Simulation summary

formula & symmetry & system & functional & remark & result \\
\hline
AgHg₂AlSe₄ (silver mercury aluminum selenide) & I4̄2m & (100) face, 6.0 Å thick & PBEsol+D3 & doubtful: it includes the strain energy of another functional's geometry & surface energy 0.62 J/m2 \\
ZrRuCo₂B (zirconium ruthenium cobalt boride) & P4/mmm & neutral cobalt monovacancy (VCo), supercell size: 30 atoms, reference: pure elements & BEEF-vdW & doubtful: it includes the strain energy of another functional's geometry & formation energy 0.91 eV \\